DFT results

structural model 2 of the Si(111)/SiO$_2$ interface, Si dangling bond (backed by three Si, a centre of the Pb family) near the interface, 1.1 angstroms inside the silicon from interface 2 by r2SCAN meta-GGA (remark: one site in one model; shallow levels aren't counted) => equilibrium trap charge state with E$_F$ at E$_v$ of Si 0.00 e, q(E$_F$ = E$_C$), Si -1 e